First-principles data

compound, space group, functional, computed E_g [eV]
K2SrNiN6O12, Fm-3, GGA-PBEsol, 1.1